Simulation summary

compound, symmetry, method, theoretical Eg (direct) [eV]
AlBAs2, P-4m2, RS-DDH, 1.269